Crystal, Symmetry, System, Functional, Density of states within about 0.4 eV of the Fermi energy [states/eV per atom]
YIrZn, Cmcm, -, r2SCAN+rVV10, 0.455
In2Ga2N3As, R3m, "Pb substituting for In (4-fold site), 1 in 8", LDA, 0.127